When an O atom (bonded to 1 In, 1 Ga and 1 Zn; 3.97 Å from the defect) at interstitial H (charge -1; as a hydroxyl; nearest metals Zn at 2.6 Å, In at 2.7 Å, In at 2.7 Å, In at 2.7 Å and In at 2.9 Å) in amorphous InGaZnO4 generated with a cooling rate of 270 K/ps is calculated with r2SCAN meta-GGA (remark: such values missed their lab check; a learned potential made the glass; it may ionize in a larger cell; metals trap two of the electrons, and in HSE06 such forms are almost never as stable as charge +1), the quadrupole coupling C_Q of ¹⁷O is -4.98 MHz and the field-gradient asymmetry η is 0.80. We ran RPBE on rescaled r2SCAN geometries on He trapped at a vacancy in Mo (Im-3m) (remark: not checked against measurements) and found that its log10 of the vacancies per host atom needed to trap half of the He (100 °C) is -49.3, its log10 of the vacancies per host atom needed to trap half of the He (400 °C) is -27.1 and its log10 of the vacancies per host atom needed to trap half of the He (800 °C) is -16.8.